Computed values

Calculations on In on Cd's site in Cu2CdGeTeS3 (space group Cm) with DFT-HSE06 yield a transition level ε(+/0) measured from the VBM of 1.19 eV and a transition level ε(+/0) measured down from the CBM of 0.01 eV. Calculations on the terbium telluride TbTe3 (space group Cmcm) with r2SCAN+rVV10 (remark: 4f levels left out) yield an energy cost of exfoliation per unit area (ΔE_exf) of 23.5 meV Å⁻², an E_exf per atom of 55 meV/atom, a single-layer electronic density of states at the Fermi energy of 0.19 per eV per atom, a work function of the layer of 4.96 eV and a monolayer thickness excluding van der Waals radii of 9.12 angstrom. Calculations on the (10-11) Ba2LaSbO6 surface (space group R-3) (top layer half a plane of La, then O) with DFT-r2SCAN yield a γ_surf of 1.32 J/m². With r2SCAN+rVV10 with HSE06 band edges, we obtain for Re on Ge's site in α-GeTe (space group R3m) (in the growth that favours it most) a defect formation enthalpy with the Fermi energy at midgap of 2.98 eV. Calculations on fluorine diffusion via vacancies in orthorhombic YF3 (charge state +1) with DFT-HSE06 (remark: not checked against measurements) yield an energy barrier of the shortest elementary jump (2.51 Å) of 0.08 eV. Calculations on a scandium dopant on a zirconium site complexed with a silicon dopant on a zirconium site (Sc_Zr–Si_Zr) in monoclinic ZrO2 (space group P21/c) with DFT-HSE06 yield a transition level ε(0/-) measured from the VBM of 0.87 eV and a transition level ε(0/-) measured down from the CBM of 4.33 eV. Calculations on paired Cd-on-Mg and Mg-on-Cd antisites in MgCdGe2As4 (space group I-4) (charge: 0) with r2SCAN+rVV10 yield a formation energy of a close antisite pair of 0.01 eV. Calculations on a copper dopant on a zinc site (Cu_Zn) in Zn3P2S8 (space group P-4n2) (2a position with (x, y, z) = (0, 0, 0)) with r2SCAN with HSE06 band edges (remark: further charges may be stable) yield a zero-phonon line energy E_ZPL for capture of an electron by the defect with charge 0 of 2.56 eV, a Franck–Condon shift for electron capture at charge 0 of 0.24 eV, a mean phonon energy Eph for capture of an electron by the 0 charge state of 42 meV, a lower bound on the Huang–Rhys factor S for electron capture in charge state 0 of 5.6, a classical barrier for nonradiative electron capture in the 0 charge state of 5.67 eV and an Eem (radiative e⁻ capture, initial charge 0) of 2.32 eV.